Computed values

Formula  Space group  Case  Theory  Remark  Result
ruthenium monosilicide  Pm-3m, no. 221  Cl replacing Si  RPBE + defect scattering theory  not checked against measurements; may not be converged with the cell's size  Δρ0/c in the dilute limit 18.9 μΩ cm per at.%
Cu4Nb5Si4  I4/m, no. 87  r2SCAN structure  r²SCAN + Boltzmann transport with a constant mean free path  not checked against measurements  orbital magnetoresistance with the field perpendicular to the current (three-axis average, field × mean free path = 100 T nm) 2.7 %; orbital magnetoresistance with the field perpendicular to the current (three-axis average, field × mean free path = 1000 T nm) 60 %; three-axis-averaged longitudinal orbital magnetoresistance at Bλ = 100 T·nm 1.3 %; three-axis-averaged longitudinal orbital magnetoresistance at Bλ = 1000 T·nm 28 %
InGaZnO4 (amorphous, low density, 5.53 g/cm³)  -  O atom (neighbours Ga at 1.85 Å (which has 4 O), In at 2.08 Å (5 O), In at 2.19 Å (4 O); 3.0 Å from the defect) at an O vacancy holding one H (charge 0; as H on metal; the missing O was bonded to 2 In and 1 Ga; nearest metals In at 1.9 Å, Ga at 2.0 Å, In at 2.2 Å, Zn at 3.9 Å and Zn at 3.9 Å)  HSE06 on r²SCAN geometries  not checked against measurements; a learned potential made the glass; this form is never the stable one in HSE06  ¹⁷O Fermi contact term -66.9 MHz; oxygen-17 principal hyperfine parameter A of smallest magnitude -57.1 MHz; intermediate-magnitude ¹⁷O A-tensor principal component -57.2 MHz; principal ¹⁷O HFCC (largest in magnitude) -86.3 MHz
gas-phase ligand-exchange reaction TiI4 + TiCl4 → TiClI3 + TiCl3I  -  -  transition-state theory with Eckart tunneling on PBE0-D3(BJ)//ωB97X-D3(BJ)  not checked against measurements  log10 of the bimolecular rate constant in cm³/(molecule·s) at 100 °C (high-pressure limit) -16.6; log10 of the bimolecular rate constant in cm³/(molecule·s) at 200 °C (high-pressure limit) -16.3; log10 of the bimolecular rate constant in cm³/(molecule·s) at 300 °C (high-pressure limit) -16.1; log10 of the bimolecular rate constant in cm³/(molecule·s) at 400 °C (high-pressure limit) -15.9
Cl segregant at the Ti-terminated Mo(110)/TiN(111) coincidence interface  -  one solute atom per 0.98 nm², matched at 14:13 surface cells, rotated by 0.8°, TiN strained by 0.2% and -2.7%  DFT (PBEsol)  not checked against measurements; an idealized interface, with no sites tried inside the TiN  impurity segregation energy from substitutional solution in bulk molybdenum, energetically most favourable site (negative if bound) -1.34 eV
F-terminated amorphous HfO2 (6.7 F nm⁻²)  -  -  r²SCAN on r²SCAN+rVV10 geometries  one small patch, and a learned potential made the glass; the surface is metastable, as it has a lower form  out-of-plane ε∞ in the middle of a thin slab 4.3
alpha-aluminum oxide  -  Ga replacing Al, in its lowest form at each charge  HSEsol  the supercell may bias an open shell's anisotropy; not checked against measurements  linear strain dependence of the formation energy under in-plane biaxial tension on (001), defect charge +1, Fermi level pinned at the valence band edge -50 meV/%; rate of change of the formation energy with uniaxial-stress tensile strain along [100], q = +1, Fermi energy at the valence band edge, lowest value over orientations -21 meV/%; max. dE_f/dε over orientations (uniaxial stress ∥ [100], tensile ε > 0, q = +1, EF = E_VBM) -16 meV/%
amorphous Si2N2O surface terminated with 1.7 NH2, 3.4 OH and 3.4 NH groups per nm²  -  reaction Ru(tmm)(CO)3 → Ru(tmm)(CO)2* + CO (Ru(tmm)(CO)3 = tricarbonyl(trimethylenemethane)ruthenium) at a full inhibitor layer of (dimethylamino)trimethylsilane (bound by SiMe3(NMe2) + H* → SiC3H9* + C2H7N; 2.5 per nm²), 1.18 nm² cell, gas at 10 Pa  transition-state theory on rev-vdW-DF2//r²SCAN+rVV10  not checked against measurements; a spectator ligand has slipped on or left its metal; its edge-sharing tetrahedra may be unusually reactive; one patch of a glass that a learned potential made; the slab has a lower form; with estimated vibrations  Arrhenius desorption energy E_des of the gaseous product, T = 250 °C 0.09 eV; log10 of the rate coefficient for desorption of the gaseous product in s⁻¹ at 250 °C 12.5